carbon substituting for nitrogen at the 180-degree domain wall on (10-10) in wurtzite AlN, IDB* (zigzag) domain wall, total defect charge q = -1, one per 93 Å² of wall area, no bowing or kinks during wall motion; r²SCAN+rVV10 (remark: not checked against measurements; uncorrected for its images' field, which can attract the wall); Ea for the wall step through the defect, easier direction 2.927 eV; harder-direction activation barrier for a domain-wall step across the defect 3.026 eV; overall energy barrier for the domain wall to pass the defect, easier direction 3.169 eV; overall energy barrier for the domain wall to pass the defect, harder direction 3.193 eV
aqueous Ga-N scission with HF as the etching species (Ga(OH)₂(H₂O)-NHGa(OH)₂(H₂O) cluster for GaN), 1 M etchant, 3 more waters treated explicitly, bond from the metal to the incoming group forms first; ωB97M-V/C-PCM//B3LYP-D4 (remark: this method missed its lab check; the change with temperature is unreliable; the metal has fewer neighbors than in many solids, so may react far more easily than its film; the metal may hold too few waters; ωB97M-V's barriers on metals are below measured ones; forms with a further bridge, which can be much lower, were left out); log10 of the per-bond transition state theory rate in s⁻¹ at 80 °C in 1 M etchant 7.5
AlN(0001), with NH2 on three in four of the top Al atoms and NH3 on the rest, carrying the product of Ru(tmm)(CO)3 → Ru(tmm)(CO)2* + CO, reaction Ru(tmm)(CO)2* + H2 → Ru(tmm)(CO)2(H2) (which leaves the surface), 1.00 nm² cell, gas at 10 Pa; transition-state theory on ωB97M-V//r²SCAN+rVV10 (remark: not checked against measurements; the polar slab has an unscreened field; the precursor's own reaction is doubtful); log10 of the site-normalised net rate (s⁻¹) at 150 °C, parallel reactions not considered -5.2; log10 of the site-normalised net rate (s⁻¹) at 250 °C, parallel reactions not considered -3.3; log10 of the site-normalised net rate (s⁻¹) at 350 °C, parallel reactions not considered -2.0; log10 of the site-normalised net rate (s⁻¹) at 450 °C, parallel reactions not considered -1.1
amorphous In-Ga-Zn-O (In:Ga:Zn = 2:1:3), O atom (bonded to 1 In, 1 Ga and 1 Zn; 3.79 Å from the defect) at interstitial H (charge +1; as a hydroxyl; nearest metals Zn at 2.4 Å, Zn at 2.4 Å, In at 2.7 Å, In at 2.8 Å and In at 2.8 Å); r2SCAN (remark: such values missed their lab check; a learned potential made the glass); ¹⁷O quadrupole coupling constant (C_Q) 4.96 MHz; quadrupole asymmetry parameter η 0.54